- dissociation of adsorbed IrCl₃ into adsorbed IrCl₂ and adsorbed Cl on the Si-terminated (011) surface of IrSi (b < a < c setting) precovered with 7.6 Si per nm², periodic surface cell of 1.57 square nanometres: harmonic transition-state theory on r²SCAN+rVV10//rev-vdW-DF2 (remark: the same calculation in rev-vdW-DF2 missed its lab check on clean surfaces' barriers; no saddle, as the path falls straight to the products; may be too fast, as any rise to the separated fragments isn't counted) log₁₀ of the surface reaction probability per collision from the gas phase at 300 °C 0.0
- Ru at the coherent interface of Rh(111) with Ru(0001), area per solute 0.75 nm², surface cell ratio 1:1, relative rotation 0°, residual Ru strain -0.6% / -0.6%: DFT-r2SCAN (remark: not checked against measurements; an idealized interface, with no sites tried inside the Ru; the host has moments that may be an artifact; the conductor would break within itself first) solute energy on the Ru cleavage surface minus that on a substitutional site in bulk Rh (negative means segregation) 1.33 eV
- (2×1)-reconstructed Si(100) surface with each dimer capped by one OH and one H and all OH on the same side of the row, band of the rock of CH2 bonded to C and N (mixed with the rock of CH3 bonded to C; the lower in wavenumber of 2 such; 3 modes per cell) at the reacting site after the step O-H* + Hf(NEtMe)4 → O-Hf(NEtMe)3* + HNEtMe, slab model with a cell area of 1.2 nm²: rev-vdW-DF2 (remark: not checked against measurements; the product may have lower forms) IR band intensity per simulation cell (electric field along the surface normal) 2.6 km/mol
- an O vacancy with added N near the interface of amorphous Al2O3 on amorphous InGaZnO4, 6.4 Å into the amorphous InGaZnO4 from interface 1: DFT-HSE06 (remark: one site in one model; shallow levels aren't counted; the passivant doesn't stay bonded at the defect; the defect moves or rebonds away from this site; includes a wider rearrangement of the stack; a more oxidized form may be more stable; its depth differs with its charge) stable charge state at the a-InGaZnO₄ VBM 5 e